First-principles data

Zn₂SnO₄ (P₄₁₂₂) with substitutional Ti_Zn on 3.12% of Zn sites, 7.7×10²⁰ /cm³, neutral dopants in a periodic supercell, site with 6 O neighbours, lattice fixed at the undoped host's r2SCAN values by r²SCAN (remark: not checked against measurements) → (EF − E_CBM)_SOC − (EF − E_CBM)_noSOC for the rigid-band pristine host with the same number of electrons 0.000 eV
thallium-doped Si₃Ge (P-4m2) with [Tl_Ge] = 1.5×10²¹ cm⁻³ (12.5% of that sublattice), ordered alloy, periodically repeated neutral dopants, lattice constants fixed at the undoped r2SCAN values by r²SCAN (remark: not checked against measurements) → spin–orbit coupling (SOC) contribution to the depth of EF below the valence band top for the pure host with rigid bands at the same hole density 0.037 eV
GaAs (F-43m) with Hf on 3.12% of the Ga sites (6.9×10²⁰ cm⁻³), periodic array of neutral dopants, at the undoped r2SCAN lattice by r²SCAN (remark: not checked against measurements; dopant states pin the Fermi level, so the carrier count is an estimate) → (EF − E_CBM)_SOC − (EF − E_CBM)_noSOC for the rigid-band pristine host with the same number of electrons 0.004 eV